Computed values

| Compound | System | Functional | Remark | Segregation energy from the film's middle (negative if favorable) [eV per Y] |
|---|---|---|---|---|
| free-standing (101) slab of tetragonal (P42/nmc) HfO$_{2}$ with 6 cation layers | 3.6 × 3.6 × 5.2 Å cell setting, bare surfaces, 2 Hf replaced by Y in the topmost cation layer and 1 O removed from the slab per 45 Å² cell | one-shot HSE06 on r2SCAN+rVV10 orbitals and geometries | the same calculation in r2SCAN+rVV10 missed its lab check; the doped film is only metastable; the doped film is only metastable with the dopants in the middle | -0.666 |